Calculated properties

Q: What does SCAN give for Co2IrAl3 in P-3m1, #164 (remark: doubtful: it includes the strain energy of another functional's geometry)?
A: The energy of mixing from CoAl and IrAl in the Pm-3m structure is -14.17 meV/atom.